r2SCAN run on SrLa2Pt (#166) finished: energy width ΔE of the hyperbolic window = 0.00 eV, mean ε2 over 800–2500 nm (interband only, no Drude term) = 36
r2SCAN run on Ca2Rh5Ga2Sb (P4/mbm) finished: energy width ΔE of the hyperbolic window = 0.00 eV, mean ε2 over 800–2500 nm (interband only, no Drude term) = 26